Task: estimate the DFT-PBE result for the (111) surface of L12 Fe3Pt (Pm-3m) (6.5 Å film).
Answer: vacuum work function 4.82 eV

Q: What does DFT-PBEsol give for the (11-20) surface plane of Ni2SbTe2 (P6_3/mmc, #194) (thickness t = 3.9 Å)?
A: The vacuum work function is 4.39 eV.

Q: What does DFT-PBE give for the (11-20) surface plane of Pb2SSe (R-3m, #166) (thickness t = 6.5 Å)?
A: The vacuum work function is 4.35 eV.

Q: What does DFT-PBEsol give for the (100) surface of ThCu2Si2 (I4/mmm) (4.1 Å film)?
A: The vacuum work function is 4.08 eV.

Task: estimate the DFT (LDA) result for the (100) surface plane of tetragonal yttrium dicarbide (I4/mmm, #139) (thickness t = 5.4 Å).
Answer: vacuum work function 3.63 eV

Q: What does PBE+D3(BJ) give for a two-dimensional (2D) nanosheet of 1T-titanium(IV) selenide (P-3m1, #164) (2-layer-thick film)?
A: The vacuum work function is 5.34 eV.

Task: estimate the DFT-PBEsol result for the (001) surface of Fe2CoNi (Cmcm) (8.1 Å film).
Answer: vacuum work function 4.91 eV

Task: estimate the PBE+D3 result for a two-dimensional (2D) nanosheet of Sr2CuO2I2 (I4/mmm, #139) (2-layer-thick film).
Answer: vacuum work function 5.96 eV

Task: estimate the DFT-PBE result for tellurium-site bismuth (Bi_Te) in a sheet of HfTeS2 (x_Bi = 12.5%) (remark: doubtful).
Answer: vacuum work function 4.63 eV

Q: What does optB86b-vdW give for the (010) surface plane of ZrTiN2 (Pmmn, #59) (thickness t = 6.7 Å)?
A: The vacuum work function is 2.78 eV.

Q: What does DFT-PBE give for a sheet of ReSSe (remark: doubtful)?
A: The vacuum work function is 4.09 eV.

Q: What does DFT-PBE give for a (110)-oriented film of CoFe (film thickness ~10 Å)?
A: The vacuum work function is 4.90 eV.

Q: What does DFT-PBEsol give for the (100) surface plane of titanium monosilicide (TiSi) (Cmmm, #65) (thickness t = 16.3 Å)?
A: The vacuum work function is 3.87 eV.

Task: estimate the DFT-PBE result for the (10-11) surface plane of RhCo (R-3m, #166) (thickness t = 9.0 Å).
Answer: vacuum work function 4.50 eV

Task: estimate the DFT-PBE result for the (010) surface plane of TiNbO4 (Cmmm, #65) (thickness t = 3.4 Å).
Answer: vacuum work function 5.25 eV

Q: What does DFT-PBE give for the (110) surface plane of fluorite-type Al2Cu (thickness t = 8.2 Å)?
A: The vacuum work function is 4.51 eV.

Q: What does DFT-PBEsol give for the (001) surface plane of BaNi2As2 (C2/m, #12) (thickness t = 11.9 Å)?
A: The vacuum work function is 4.21 eV.

Q: What does DFT-PBE give for the (110) surface of Ti2HfCN2 (I4/mmm) (8.8 Å film)?
A: The vacuum work function is 3.02 eV.

Q: What does DFT-r2SCAN give for the (10-11) surface plane of OsPt4 (R-3m, #166) (thickness t = 4.8 Å)?
A: The vacuum work function is 5.60 eV.

Q: What does revPBE give for the (001) surface plane of HfCuGe (I4/mmm, #139) (thickness t = 20.0 Å)?
A: The vacuum work function is 2.98 eV.

Q: What does DFT (LDA) give for the (100) surface of KZn2Ga2 (P4/nmm) (8.9 Å film)?
A: The vacuum work function is 3.35 eV.

Task: estimate the DFT (LDA) result for the (110) surface of WP2 (C2/m) (11.6 Å film).
Answer: vacuum work function 5.00 eV

Q: What does AM05 give for a (110)-oriented film of MnCoPtNi (around 8 Å in thickness, indices relative to the ordered structure's axes, outermost Mn exchanged for W)?
A: The vacuum work function is 4.94 eV.

Task: estimate the revPBE result for the (100) surface plane of orthorhombic nickel monogermanide (Pnma, #62) (thickness t = 8.1 Å).
Answer: vacuum work function 4.49 eV

Q: What does DFT-PBE give for the (010) surface plane of PdNiSi2 (Pmc2_1, #26) (thickness t = 11.9 Å)?
A: The vacuum work function is 4.30 eV.

Task: estimate the revPBE+D3(BJ) result for a two-dimensional (2D) nanosheet of vulcanite (cupric telluride) (3-layer-thick film).
Answer: vacuum work function 4.34 eV

Q: What does DFT-r2SCAN give for the (100) surface of MoRuGe2 (P21) (14.7 Å film)?
A: The vacuum work function is 4.59 eV.

Q: What does DFT (LDA) give for the (010) surface of W3MoSi8 (Cmmm) (3.9 Å film)?
A: The vacuum work function is 4.68 eV.

Task: estimate the DFT-PBE result for the (100) surface plane of orthorhombic platinum monosilicide (Pnma, #62) (thickness t = 11.1 Å).
Answer: vacuum work function 4.96 eV
Experimentally, PtSi (Pnma) has a work function of 4.97 eV.

Q: What does DFT-PBE give for the (110) surface of B2 ScCd (Pm-3m) (14.8 Å film)?
A: The vacuum work function is 3.84 eV.

Q: What does DFT-PBEsol give for the (110) surface plane of chromium tetraboride (CrB4) (Immm, #71) (thickness t = 7.3 Å) (remark: doubtful)?
A: The vacuum work function is 5.31 eV.

Task: estimate the DFT-PBEsol result for the (11-20) surface of IrPd2NiSi2 (P3m1) (5.9 Å film).
Answer: vacuum work function 4.89 eV